Simulation summary

r²SCAN gives L12 PtAu3 [Pm-3m] a density of 19.30 g/cm³, a mean distance to the nearest neighbour of 2.881 Å, a lattice constant a of 4.074 Å and a mean distance from the Au site to its 12 nearest neighbours of 2.881 Å.

r²SCAN+D3(BJ) gives AlPS3 [C2/m] a density of 2.309 g/cm³, a mean distance to the nearest neighbour of 2.213 Å, a lattice constant a of 16.49 Å, a lattice constant b of 3.260 Å, a lattice constant c of 9.515 Å and a β of the conventional cell of 119.9 °.

r²SCAN gives Sn2SiC3 [Imm2] a density of 5.991 g/cm³, a mean distance to the nearest neighbour of 1.985 Å, a lattice constant a of 3.389 Å, a lattice constant b of 10.21 Å, a lattice constant c of 4.831 Å and a mean distance from Si to its 4 nearest neighbours of 1.924 Å.

r²SCAN predicts that Al2CdW [I4/mmm] has a density of 8.955 g/cm³, a mean distance to the nearest neighbour of 2.788 Å and a mean distance from Cd to its 12 nearest neighbours of 2.844 Å.

HSE06 predicts that ordered SbGaS2.5Se0.5 [C2] has a density of 3.873 g/cm³, a mean distance to the nearest neighbour of 2.336 Å, a lattice constant a of 11.16 Å, a lattice constant b of 6.624 Å, a lattice constant c of 8.849 Å and a β of the conventional cell of 125.3 °.

r²SCAN predicts that Ga4N2PAs [R3m] has a density of 5.302 g/cm³, a mean distance to the nearest neighbour of 2.079 Å, a lattice constant a of 3.554 Å, a lattice constant c of 35.46 Å and a mean distance from the Ga site to its first shell of neighbours of 2.079 Å.

r²SCAN predicts that V4SnN2Se [P-6m2] (remark: doubtful) has a density of 6.754 g/cm³, a mean distance to the nearest neighbour of 2.240 Å, a lattice constant a of 3.197 Å, a lattice constant c of 11.93 Å and a mean distance from the N site to its 6 nearest neighbours of 2.067 Å.

r²SCAN gives MgS2 [Pa-3] (+1% equibiaxial strain in (001)) a density of 2.557 g/cm³, a mean distance to the nearest neighbour of 2.252 Å, a shortest distance from Mg to its first shell of neighbours of 2.581 Å, a longest distance from Mg to its first shell of neighbours of 2.614 Å and a strain normal to the (001) plane of -0.590 %.

r²SCAN predicts that Ca2Ba2O2SeTe [P3m1] has a density of 4.208 g/cm³, a mean distance to the nearest neighbour of 2.468 Å, a lattice constant a of 4.462 Å, a lattice constant c of 13.58 Å and a mean distance from the Ca site to its first shell of neighbours of 2.122 Å.

r²SCAN gives RbBTiO4 [F-43m] a density of 3.199 g/cm³, a mean distance to the nearest neighbour of 1.752 Å, a lattice constant a of 7.560 Å and a mean distance from the Rb site to its 4 nearest neighbours of 3.110 Å.

r²SCAN predicts that NaC2S2 [C2/m] has a density of 1.831 g/cm³, a mean distance to the nearest neighbour of 1.830 Å, a lattice constant a of 7.296 Å, a lattice constant b of 12.59 Å, a lattice constant c of 5.337 Å and a β of the conventional cell of 124.6 °.

r²SCAN gives TaSi3CGe3 [R3m] a density of 5.457 g/cm³, a mean distance to the nearest neighbour of 2.228 Å, a lattice constant a of 3.786 Å, a lattice constant c of 36.40 Å and a mean distance from the Ta site to its 3 nearest neighbours of 2.187 Å.

PBEsol gives ordered Ti0.75Zr0.25 [P-6m2] a density of 5.369 g/cm³, a mean distance to the nearest neighbour of 2.856 Å, a lattice constant a of 2.966 Å, a lattice constant c of 9.534 Å and a mean distance from the Ti site to its 12 nearest neighbours of 2.931 Å.

r²SCAN+D3(BJ) predicts that ordered TiW0.5Mo0.5SSe3 [Pmm2] has a density of 6.159 g/cm³, a mean distance to the nearest neighbour of 2.489 Å, a lattice constant a of 3.323 Å, a lattice constant b of 12.66 Å, a lattice constant c of 5.853 Å and a mean distance from W to its 6 nearest neighbours of 2.530 Å.

r²SCAN predicts that Ga2AlB2N5 [R3m] has a density of 4.770 g/cm³, a mean distance to the nearest neighbour of 1.706 Å, a lattice constant a of 2.937 Å, a lattice constant c of 36.09 Å and a mean distance from the N site to its first shell of neighbours of 1.793 Å.

r²SCAN gives ordered RbBeBr0.5Cl2.5 [Cm] a density of 2.639 g/cm³, a mean distance to the nearest neighbour of 2.290 Å, a lattice constant a of 13.77 Å, a lattice constant b of 6.921 Å, a lattice constant c of 5.893 Å and a β of the conventional cell of 91.10 °.

r²SCAN predicts that ordered Sr0.5Ca0.5ZrO3 [Pmc21] has a density of 5.032 g/cm³, a mean distance to the nearest neighbour of 2.160 Å, a lattice constant a of 8.117 Å, a lattice constant b of 5.685 Å, a lattice constant c of 5.809 Å and a mean distance from the Zr site to its 6 nearest neighbours of 2.102 Å.

r²SCAN predicts that MgAgPdPt [Pmmm] has a density of 11.42 g/cm³, a mean distance to the nearest neighbour of 2.783 Å, a lattice constant a of 3.852 Å, a lattice constant b of 4.016 Å, a lattice constant c of 4.075 Å and a mean distance from the Mg site to its 12 nearest neighbours of 2.816 Å.

r²SCAN gives ordered Ga0.25Al0.75Sb [P3m1] a density of 4.516 g/cm³, a mean distance to the nearest neighbour of 2.667 Å, a lattice constant a of 4.347 Å, a lattice constant c of 14.33 Å and a mean distance from the Sb site to its 4 nearest neighbours of 2.670 Å.

r²SCAN predicts that Ga2ZnPdSr [I-4m2] has a density of 6.553 g/cm³, a mean distance to the nearest neighbour of 2.709 Å, a lattice constant a of 4.502 Å, a lattice constant c of 9.972 Å and a mean distance from the Pd site to its 4 nearest neighbours of 2.546 Å.

Measurements on AlNi2Ti (Fm-3m) find a density of 6.38 g/cm³ (DO3) and a = 5.85 Å (L2_1 (Heusler)). r²SCAN gives L21-AlNi2Ti a density of 6.387 g/cm³, a mean distance to the nearest neighbour of 2.532 Å, a lattice constant a of 5.847 Å and a mean distance from the Ni site to its 8 nearest neighbours of 2.532 Å.

HSE06+D3 gives LiC2N3 [Cmcm] a density of 1.794 g/cm³, a mean distance to the nearest neighbour of 1.352 Å, a lattice constant a of 3.483 Å, a lattice constant b of 5.581 Å, a lattice constant c of 13.90 Å and a mean distance from the Li site to its 2 nearest neighbours of 2.146 Å.

r²SCAN predicts that ordered Cd0.5Hg0.5Se [R3m] has a density of 6.696 g/cm³, a mean distance to the nearest neighbour of 2.664 Å, a lattice constant a of 4.358 Å, a lattice constant c of 42.62 Å and a mean distance from the Se site to its 4 nearest neighbours of 2.667 Å.

PBEsol predicts that Sn5S3Se2 [R-3m] has a density of 5.703 g/cm³, a mean distance to the nearest neighbour of 2.904 Å, a lattice constant a of 4.120 Å, a lattice constant c of 50.37 Å and a mean distance from the Sn site to its 6 nearest neighbours of 2.912 Å.